DFT results

bare Ru(0001) versus amorphous HfO2 with 6.7 OH per nm², initial uptake of HfCl4 after the inhibitor diethyl disulfide (100 Pa; a layer with a one-molecule gap in each cell wherever it stays), precursor at 10 Pa
functional: transition-state theory on rev-vdW-DF2//r2SCAN+rVV10 (no better than guessing on published processes)
remark: this method missed its lab check on sticking probabilities; first steps on ideal surfaces, not a film's selectivity; one patch of a glass that a learned potential made; this approach missed its lab check on selectivity; uptake on HfO2 may be too high; uptake on Ru(0001) is rough
log10 of the uptake rate on Ru(0001) over that on HfO2 (150 °C): 0.0
log10 of the uptake rate on Ru(0001) over that on HfO2 (250 °C): 0.0
log10 of the uptake rate on Ru(0001) over that on HfO2 (350 °C): 0.0